Simulation summary

Al3Sc (Pm-3m, cubic), freestanding 0.71 nm thick membrane with (111) surface orientation, made, 3 atomic planes, ordered array of 3.5 N adatoms per nm² on the upper surface
functional: PBEsol on rescaled r2SCAN geometries
remark: this method missed its lab check on elements' work functions
work function (mean of the top and bottom faces): 4.49 eV

reaction [Ge(OH)6]²⁻ + C6H6O2 ⇌ [Ge(C6H4O2)(OH)4]²⁻ + 2 H2O in aqueous solution, ligand, in any protonation state: catecholate
functional: ωB97M-V/SMD//B3LYP-D4 with no outer waters
remark: not checked against measurements, and ωB97M-V/SMD's mean absolute error on binding constants is 8.1 log units
log10 of the equilibrium constant at 25 °C: 13.1
standard Gibbs energy of reaction at 25 °C: -74.7 kJ/mol

bare NiAl (110) substrate, C atom (in C2H3O; bonded to 3 H and C) of reacted acetic acid (split into C2H3O (on Al and Ni) and OH (on Al and Ni)), surface concentration Γ = 1.08 nm⁻²
functional: RPBE ΔSCF on r2SCAN+rVV10 geometries
remark: not checked against measurements; other products may be lower
core-level C 1s binding-energy shift (relative to C bonded to 3 H and C in gaseous AcOH, after adding the adsorbate-free surface's work function): -2.02 eV

4H-SiC, oxygen-boron pair (OC–BC), 4H host, C1-symmetric defect of net charge -1
functional: PBEsol at r2SCAN's lattice
mean distance from O to 2 Si neighbours (for the defect's O): 1.679 Å
mean distance from B to 4 Si neighbours (for the defect's B): 1.952 Å

the gas-phase abstraction Cu(iPr-amd) + H → Cu(CH3CH(CH3)NC(CH3)NC(CH3)CH3) + H2, iPr-amd: N,N'-diisopropylacetamidinate
functional: PW6B95-D3(BJ)//ωB97X-D3(BJ)
remark: the same calculation in ωB97M-V missed its lab check on transition metals' reaction enthalpies
reaction enthalpy at 298 K: -105.2 kJ/mol

amorphous SiO2 after drying, with exposed, strained Si and a free OH coverage of 1.4 per nm², reaction HfCp(NMe2)3 → Hf(C5H5)(NMe2)2* + NMe2* (opening one of the surface's Si-O bonds; HfCp(NMe2)3 = (cyclopentadienyl)tris(dimethylamido)hafnium), lateral cell area: 1.45 nm²
functional: rev-vdW-DF2//r2SCAN+rVV10
remark: not checked against measurements; one patch of a glass that a learned potential made; the slab has a lower form
reaction energy (from the separated reactants to the adsorbed products): -3.41 eV

clean (100) surface of TiN, reaction [C2H3O2]* + Mo(C6H6)2 → [C2H3O2]Mo(C6H6)* + C6H6 at a full inhibitor layer of acetic acid (bound by AcOH → C2H3O2* + ½ H2; 5.6 per nm²), less one molecule per cell,, lateral cell area: 1.78 nm²
functional: r2SCAN+rVV10
remark: not checked against measurements; a structure isn't fully relaxed; from a constrained structure, not a true saddle
transition-state energy (relative to the separated reactants): 2.60 eV

a-TiO2 with a surface OH coverage of 4.1 per nm², reaction O-[C4H12NSi]* + Hf(NMe2)4 → O-Hf(NMe2)3* + [C4H12NSi]NMe2* (Hf(NMe2)4 = tetrakis(dimethylamido)hafnium) at a full inhibitor layer of bis(dimethylamino)dimethylsilane (bound by SiMe2(NMe2)2 + H* → SiC4H12N* + C2H7N; 2.0 per nm²), less one molecule per cell,, 1.46 nm² periodic slab, gas held at 10 Pa
functional: transition-state theory on optB88-vdW//r2SCAN+rVV10
remark: not checked against measurements; from a constrained structure, not a true saddle; one patch of a glass that a learned potential made; the product can fall back, so it assumes a further step that takes 1 s; the true top may be higher; with estimated vibrations
log10 of the net rate per site in s⁻¹, ignoring competing reactions (150 °C): -8.2
log10 of the net rate per site in s⁻¹, ignoring competing reactions (250 °C): -5.5
log10 of the net rate per site in s⁻¹, ignoring competing reactions (350 °C): -7.1

RuAl (Pm-3m, cubic), freestanding 1.05 nm thick membrane with (110) surface orientation, made, 5-atomic-layer slab, ordered Cl adsorption on the top side at a coverage of 7.9 × 10¹⁴ atoms/cm², conduction along [001] at 300 K
functional: DFT-r2SCAN
remark: not checked against measurements; magnetic here, unlike the bulk, perhaps spuriously; functionals differ widely on its moments; the adsorbed atoms are so close that they probably repel and overlap
ballistic conductance per width (Fermi level shifted by -0.2 eV): 17.1 G₀/nm
ballistic conductance per width (Fermi level shifted by -0.1 eV): 16.2 G₀/nm
ballistic conductance per width (Fermi level shifted by +0.1 eV): 13.3 G₀/nm
ballistic conductance per width (Fermi level shifted by +0.2 eV): 11.3 G₀/nm

gas-phase dissociation SiH2(NMe2) → SiH2 + NMe2
functional: ωB97M-V//ωB97X-D3(BJ)
remark: not checked against measurements
bond dissociation energy at 0 K: 2.86 eV

a-InGaZnO4 model prepared by cooling at 270 K/ps, O atom (bonded to 2 In, 1 Ga and 1 Zn at 2.02 to 2.24 Å), non-defective cell, melt-quench realization 3
functional: r2SCAN with semicore states
remark: such values missed their lab check; a learned potential made the glass
quadrupole coupling C_Q of ¹⁷O: -2.40 MHz

gas-phase dissociative electron attachment e⁻ + Ga(C5Me5)Me → Ga(C5Me5) + CH3⁻
functional: PBE0-D3(BJ)//ωB97X-D3(BJ)
remark: not checked against measurements
thermochemical threshold energy at 0 K: 0.49 eV

electron-impact polar dissociation of Si(SiCl3) gas to SiCl3⁻ + Si⁺
functional: B2GP-PLYP-D3(BJ)//ωB97X-D3(BJ)
remark: not checked against measurements
thermochemical threshold energy at 0 K: 7.84 eV

unsupported (001) nanosheet comprising 3 cationic layers of orthorhombic Pca21-HfO2, polar axis along c, 2 H2O adsorbed on each surface and 1 H⁺ transferred from the positive to the negative surface per 26 Å² cell
functional: one-shot HSE06 on r2SCAN+rVV10 orbitals and geometries
remark: not checked against measurements; sensitive to the arrangement of H; the k-mesh can miss a band edge
electron affinity (from the bulk band edge, polarization's positive face): 0.62 eV
electron affinity (from the bulk band edge, polarization's negative face): 0.13 eV

HfF4 bulk (C2/c), etch reaction HfF4(s) + NH3(g) → HfF4(NH3)(g)
functional: r2SCAN+rVV10
overall reaction energy per atom removed: 1.60 eV

m-ZrO2, rhenium atom occupying a zirconium lattice site (ReZr), total spin moment of 3 μB in the 0 charge state and 2 μB in the -1 charge state
functional: DFT-HSE06
remark: such values missed their lab check
relaxation energy (charge 0, from the geometry of charge -1): 0.81 eV
Huang Rhys factor (charge 0, from the geometry of charge -1): 14
effective phonon energy (charge 0, along the 0/-1 configuration coordinate): 52 meV
relaxation energy (charge -1, from the geometry of charge 0): 0.73 eV
Huang Rhys factor (charge -1, from the geometry of charge 0): 13
effective phonon energy (charge -1, along the 0/-1 configuration coordinate): 48 meV

unsupported (011) nanosheet comprising 8 cationic layers of orthorhombic Pca21-Hf0.5Zr0.5O2, 1 O removed per 37 Å² on each side and 2 F added for each one removed, polar axis along [001], Hf and Zr on alternating planes, faces identified by the as-cut polarization
functional: one-shot HSE06 on r2SCAN+rVV10 orbitals and geometries
remark: not checked against measurements; the film left that phase as it relaxed, and what it became depends on the search; rough, as the bare film leaves this phase
energy change from the bare film (per O replaced by 2 F, taking up HF and giving off H2O, negative if favorable): -2.080 eV

reaction SiFBrI2(g) + e⁻ → SiFBrI⁺(g) + I⁻(g) + e⁻
functional: PBE0-D3(BJ)//ωB97X-D3(BJ)
remark: not checked against measurements
thermochemical threshold energy at 0 K: 7.86 eV

Cu interstitial in a-GeS2, most stable site in each amorphous cell, cell-averaged
functional: PBEsol on r2SCAN geometries
remark: not checked against measurements; a learned potential made the glass; the guest binds to a flaw of the glass in some cells; a charge between them is left out, as it didn't stay on the guest
transition level above valence band (+1/-1): 0.62 eV

HBr adsorbate on a bare β-Mo2N(001) slab, non-dissociative adsorption, θ = 0.69 nm⁻²
functional: rev-vdW-DF2
remark: the same calculation in r2SCAN+rVV10 missed its lab check; the surface is metastable, as it has a lower form; at best metastable, as a reacted form is lower in r2SCAN+rVV10
adsorption energy (negative if bound): -0.50 eV

amorphous indium zinc oxide with an atomic In:Zn ratio of 1:5, H atom (neighbours Zn at 1.69 Å (which has 3 O), Zn at 1.76 Å (4 O); nearest O at 2.41 and 2.55 Å) at an O vacancy holding one H (charge 0; as H on metal; the missing O was bonded to 1 In and 2 Zn; nearest metals In at 1.7 Å, Zn at 2.2 Å, Zn at 2.5 Å, Zn at 2.6 Å and Zn at 3.1 Å)
functional: HSE06 on r2SCAN geometries
remark: a learned potential made the glass; this form is never the stable one in HSE06
net s spin on the atom (in its PAW sphere): 0.015 electrons

antipolar orthorhombic (Pbca) ZrO2 with Y on 3.12% of the cation sites and Ta on 3.12% of the cation sites, stress-free, one quasi-random Zr30YTaO64 cell
functional: HSE06 on r2SCAN+rVV10 geometries
remark: not checked against measurements
energy relative to the polar Pca21 phase: -7.6 meV per formula unit

Pd5HgAs (P4/mmm, tetragonal), r2SCAN-optimized geometry
functional: r2SCAN + Boltzmann transport with a constant mean free path
remark: not checked against measurements
transverse orbital magnetoresistance Δρ/ρ (averaged over three axes, with field times mean free path at 100 T nm): 1.8 %
transverse orbital magnetoresistance Δρ/ρ (averaged over three axes, with field times mean free path at 1000 T nm): 44 %
longitudinal orbital magnetoresistance Δρ/ρ (averaged over three axes, with field times mean free path at 100 T nm): 0.80 %
longitudinal orbital magnetoresistance Δρ/ρ (averaged over three axes, with field times mean free path at 1000 T nm): 18 %

amorphous indium zinc oxide with an atomic In:Zn ratio of 1:3, In atom (with a share of the trapped electrons; neighbours O at 2.11, 2.12, 2.16, 2.36 and 2.44 Å; nearest metal In at 2.79 Å; 4.25 Å from the defect) at interstitial H (charge -1; as a hydroxyl; nearest metals Zn at 2.4 Å, Zn at 2.5 Å, Zn at 2.6 Å, Zn at 2.6 Å and Zn at 2.7 Å)
functional: r2SCAN ΔSCF
remark: not checked against measurements; a learned potential made the glass; it may ionize in a larger cell; metals trap two of the electrons, and in HSE06 such forms are almost never as stable as charge +1; without the cell's charged background, about 0.2 eV higher per unit of positive charge
core-level In 3d binding-energy shift (relative to its element's mean in the defect-free film): -0.47 eV

host O atom near the interface of a-SiO2 on a-InGaZnO4, 4.3 Å into the amorphous InGaZnO4 from interface 2, total charge +1, reaction: O-H → H on another O, sought towards the channel's middle
functional: DFT-r2SCAN
remark: one path at one site in one model; the products have a lower arrangement; not checked against measurements
reverse barrier: 0.54 eV
reaction energy (final less initial state): -0.15 eV

α-Al2O3 (R-3c), C on O's site next to N on O's site, charge +1, spin 1, about C1 symmetry
functional: DFT-HSE06
remark: such values missed their lab check; the ground state is unsure; not corrected for spin contamination; values under 150 MHz may be the supercell's
zero-field splitting D (spin-spin part only): 13770 MHz
size of the zero-field splitting E (spin-spin part only): 77 MHz

gas-phase EI fragmentation pathway GeHCl + e⁻ → GeH + Cl⁺ + 2e⁻
functional: PBE0-D3(BJ)//ωB97X-D3(BJ)
remark: not checked against measurements
thermochemical threshold energy at 0 K: 17.01 eV

H-covered Ge(111), reaction Si2H6(g) + H* → SiH3* + SiH4(g) (exchange with a surface group; the molecule's Si atom gives one of its own H atoms to the leaving group, and takes the surface's) at a surface Ge atom, 1.25 nm² cell
functional: r2SCAN+rVV10
lower bound on the transition state's imaginary frequency: 96 cm-1

amorphous indium gallium zinc oxide with an atomic ratio of In:Ga:Zn = 2:1:1, O atom (neighbours Zn at 1.92 Å (which has 4 O), Zn at 1.95 Å (4 O), In at 2.15 Å (6 O), Ga at 2.19 Å (5 O); 3.09 Å from the defect) at an O vacancy holding one H (charge +1; as H on metal; the missing O was bonded to 1 Ga and 2 Zn; nearest metals Ga at 1.9 Å, Zn at 2.0 Å, Zn at 2.8 Å, Zn at 3.0 Å and Zn at 3.3 Å)
functional: LAK ΔSCF on r2SCAN geometries
remark: not checked against measurements; a learned potential made the glass; without the cell's charged background, about 0.2 eV higher per unit of positive charge
core-level O 1s binding-energy shift (relative to its element's mean in the defect-free film): -0.20 eV

isolated neutral Ru–Hg atom pair, lowest potential curve found, separated-atom asymptote set to zero
functional: scalar-relativistic LDA
remark: not checked against measurements
interaction energy (1.5 Å apart): 31.04 eV
interaction energy (1.6 Å apart): 19.97 eV
interaction energy (1.8 Å apart): 7.655 eV
interaction energy (2 Å apart): 2.148 eV
interaction energy (2.2 Å apart): 0.008 eV
interaction energy (2.4 Å apart): -0.630 eV

H-covered Si(001)-2×1 with rebonded SB steps, reaction SnH4(g) + H* → SnH3* + H2(g) (exchange with a surface group; the two bonds swap partners) at a surface Si atom that is rebonded to a step, 4.73 nm² cell
functional: transition-state theory on HSE06-D3(BJ)//r2SCAN+rVV10
remark: not checked against measurements; a lower path may exist
log10 of the rate constant of crossing the barrier in s⁻¹ (from the adsorbed state, 800 °C): 2.1
log10 of the rate constant of crossing the barrier in s⁻¹ (from the adsorbed state, 1000 °C): 3.8

first transition state in the aqueous cleavage of the Ge-N bond of Ge(OH)3-NH2 (a cluster model of the oxidised surface of a nitride of Ge) by H2O2 (keeping its O-O bond), 3 further explicit waters, etchant at 1 mol/L, associative path; at this point: Ge-O forms and 2 H transfers
functional: ωB97M-V/SMD//B3LYP-D4
Ge-N Wiberg bond order (bond to the leaving group): 0.50
intrinsic atomic orbital charge on the central Ge: 1.70 e
intrinsic atomic orbital charge on the leaving N: -0.75 e
Ge-O Wiberg bond order (forming bond): 0.38